First-principles data

RPBE predicts that NO adsorbed on bare θ-TaN(0001), ending in Ta (intact molecule, surface coverage 1.12 nm^-2) (remark: the surface is metastable, as it has a lower form; at best metastable, as a reacted form is lower in r2SCAN+rVV10) has a shortest bond length between an N atom of the adsorbate and an Ta atom of the surface of 2.00 Å.